Simulation summary

## amorphous SiO2 with 4.1 OH per nm², reaction O-[C4H12NSi]* + Zr(NMe2)4 → O-Zr(NMe2)3* + [C4H12NSi]NMe2 (Zr(NMe2)4 = tetrakis(dimethylamido)zirconium) at a full inhibitor layer of bis(dimethylamino)dimethylsilane (bound by SiMe2(NMe2)2 + H* → SiC4H12N* + C2H7N; 2.1 per nm²), 1.45 nm² cell
optB88-vdW//r2SCAN+rVV10 results
remark: not checked against measurements; an unconfirmed saddle; one patch of a glass that a learned potential made; the slab has a lower form
TS energy relative to separated reactants: 0.91 eV
activation barrier relative to the adsorbed state: 1.91 eV